triclinic Tl3UCl7 [P1] / r²SCAN+U / effective mass of electrons at an angle of 8° to [1−10]: 17 mₑ / electron mass 6° off the c-axis: 29 mₑ
CsLaSnI6 [P312] / r²SCAN+rVV10 shifted to the HSE06 gap / direct absorption edge (α = 1 μm⁻¹): 3.44 eV / calculated E_onset − E_g: 0.01 eV / direct absorption edge (α = 10 μm⁻¹): 3.58 eV / coefficient of direct absorption for 589 nm light: 0.00 per μm / ideal solar cell efficiency for a 0.5 μm thick absorber with direct absorption only: 1.5 %
La4CoZn2 [P21/m] / DFT-r2SCAN / average net Bader charge per La atom: 0.92 e / average net Bader charge per Co atom: -1.29 e / average net Bader charge per Zn atom: -1.20 e
monoclinic Pd8BBi2 [C2/m] / DFT-r2SCAN / mean ε2 over 800–2500 nm (interband only, no Drude term): 41
Cu2NiO4 [C2/c] / r²SCAN+U / max. atomic-sphere spin moment m_s: 1.68 μ_B
tetragonal Ni4AuAl5 [P4/mmm] / DFT-r2SCAN / volume-normalised absorption cross-section of a small spherical particle in water over 400–700 nm: 18 μm²/μm³ / volume-normalised absorption cross-section of a small spherical particle in water over 700–1350 nm: 8.7 μm²/μm³
C6H4CuN4O2 [P212121] / r²SCAN+rVV10 / shortest C–H distance: 1.08 angstrom / N–N nearest-neighbor distance: 1.15 angstrom / shortest C–O distance: 1.26 angstrom / shortest C–N distance: 1.34 angstrom / C–C nearest-neighbor distance: 1.39 angstrom / shortest Cu–O distance: 1.95 angstrom
hexagonal Y3Mg3PtCuAu [P-6] / DFT-r2SCAN / 5d orbital population per Au atom (occupied states): 9.6 / centroid of the occupied Au 5d PDOS (E_F = 0): -5.14 eV